Crystal & Space group & Case & Method & Remark & Result \\
\hline
tetragonal In3GaBi4 (001) surface & I-42m & film thickness 9.8 Å & DFT-PBEsol & doubtful & density of states within about 0.2 eV of the Fermi level 0.181 states/eV per atom \\
1H-CaAlSi & P-6m2 & (11-20) surface, 6.3 Å film & PBE+D3 & - & density of states within about 0.2 eV of the Fermi level 0.507 states/eV per atom \\
hexagonal Mn2SbBi (11-20) surface & P-6m2 & film thickness 8.4 Å & DFT-PBE & - & density of states within about 0.2 eV of the Fermi level 0.616 states/eV per atom; spin polarisation near the Fermi level -4.25 %; largest spin moment on one atom 3.538 μB \\
AuCd-type MoIr (100) surface & - & film thickness 6.7 Å & DFT-PBE & - & density of states within about 0.2 eV of the Fermi level 1.106 states/eV per atom \\
hexagonal VSi2 (0001) surface & - & film thickness 8.5 Å & DFT-PBEsol & - & density of states within about 0.2 eV of the Fermi level 0.621 states/eV per atom; spin polarisation near the Fermi level -7.26 %; largest spin moment on one atom 1.198 μB \\
B1 MnO (001) surface & - & film thickness 13.3 Å & DFT (LDA) & not the ground state & density of states within about 0.2 eV of the Fermi level 0.331 states/eV per atom; spin polarisation near the Fermi level 43.02 %; largest spin moment on one atom 4.776 μB \\
Heusler VMn2Al (110) surface & Fm-3m & film thickness 4.1 Å & DFT-PBE & doubtful & density of states within about 0.2 eV of the Fermi level 0.831 states/eV per atom; spin polarisation near the Fermi level -41.22 %; largest spin moment on one atom 2.465 μB \\
TiAl2 & Cmmm & (100) surface, 5.9 Å film & DFT-PBEsol & - & density of states within about 0.2 eV of the Fermi level 0.708 states/eV per atom \\
Ru3Ga4 & C2/m & - & DFT-PBEsol & - & density of states within about 0.2 eV of the Fermi level 0.748 states/eV per atom \\
NiAs-type TiS (10-10) surface & - & film thickness 8.3 Å & DFT-PBEsol & - & density of states within about 0.2 eV of the Fermi level 1.131 states/eV per atom \\
AuPt & - & (110) film, about 8 Å thick & DFT-PBEsol & - & density of states within about 0.2 eV of the Fermi level 0.920 states/eV per atom \\
tetragonal Sc5N4P & I4/m & - & DFT-PBE & - & density of states within about 0.2 eV of the Fermi level 0.063 states/eV per atom \\
NaAlGe & P4/nmm & (100) surface, 8.4 Å film & DFT-PBEsol & doubtful & density of states within about 0.2 eV of the Fermi level 0.119 states/eV per atom \\
rhombohedral Ca2N & R-3m & - & DFT (r2SCAN) & - & density of states within about 0.2 eV of the Fermi level 0.267 states/eV per atom; mean Fermi velocity 5.173 10⁵ m/s \\
ScSbSeTe2 & R3m & - & PBE+D3(BJ) & doubtful & density of states within about 0.2 eV of the Fermi level 0.022 states/eV per atom \\
NiCdSn2 & - & (10-10)-cut slab, thickness t ≈ 7 Å (ordered-cell indices) & DFT-PBEsol & - & density of states within about 0.2 eV of the Fermi level 0.576 states/eV per atom \\
CdI2-type FeBr2 & - & 2D form, 5L & r2SCAN+rVV10 & - & density of states within about 0.2 eV of the Fermi level 0.811 states/eV per atom; spin polarisation near the Fermi level -100 %; largest spin moment on one atom 3.577 μB \\
trigonal AgCoNiAl3 (11-20) surface & P3m1 & film thickness 4.2 Å & DFT-PBE & - & density of states within about 0.2 eV of the Fermi level 0.825 states/eV per atom \\
monoclinic NbSnS4 & C2/m & 2D form, 2L & optB88-vdW & - & density of states within about 0.2 eV of the Fermi level 0.431 states/eV per atom \\
rhombohedral Zr2CN (11-20) surface & R-3m & film thickness 9.8 Å & optB88-vdW & - & density of states within about 0.2 eV of the Fermi level 0.419 states/eV per atom \\
orthorhombic Mn2RuPtP2 (100) surface & Pmn2_1 & film thickness 5.4 Å & DFT-PBEsol & - & density of states within about 0.2 eV of the Fermi level 0.667 states/eV per atom; spin polarisation near the Fermi level -10.21 %; largest spin moment on one atom 3.329 μB \\
NbZn3 & - & (111)-cut slab, thickness ≈ 9 Å & DFT (LDA) & - & density of states within about 0.2 eV of the Fermi level 0.702 states/eV per atom \\
rhombohedral TiNbC2 (11-20) surface & R-3m & film thickness 7.7 Å & DFT-PBE & - & density of states within about 0.2 eV of the Fermi level 0.349 states/eV per atom \\
tetragonal LaCuSbO (100) surface & P4/nmm & film thickness 4.1 Å & DFT-PBE & - & density of states within about 0.2 eV of the Fermi level 0.781 states/eV per atom \\
zinc-blende InBi (110) surface & - & film thickness 11.9 Å & DFT-PBE & doubtful & density of states within about 0.2 eV of the Fermi level 0.037 states/eV per atom \\
orthorhombic PtSi (010) surface & Pnma & film thickness 5.4 Å & RPBE & doubtful & density of states within about 0.2 eV of the Fermi level 0.405 states/eV per atom \\
CuSi2P3 & P3m1 & - & DFT-PBE & - & density of states within about 0.2 eV of the Fermi level 0.348 states/eV per atom \\
Heusler VCo2Sn & - & - & DFT-PBEsol & - & density of states within about 0.2 eV of the Fermi level 1.193 states/eV per atom; mean Fermi velocity 1.483 10⁵ m/s; largest spin moment on one atom 1.017 μB \\
rhombohedral ReSTe & R3m & 2D form, 1 monolayer & PBE+D3(BJ) & - & density of states within about 0.2 eV of the Fermi level 0.749 states/eV per atom \\
rhombohedral AlCu (10-11) surface & R-3m & film thickness 7.2 Å & DFT-PBE & doubtful & density of states within about 0.2 eV of the Fermi level 0.343 states/eV per atom \\
Ag2CuSn & Pm & (010) surface, 16.0 Å film & DFT (r2SCAN) & - & density of states within about 0.2 eV of the Fermi level 0.287 states/eV per atom \\
4H-Ag (0001) surface & P6_3/mmc & film thickness 7.0 Å & DFT (LDA) & - & density of states within about 0.2 eV of the Fermi level 0.307 states/eV per atom \\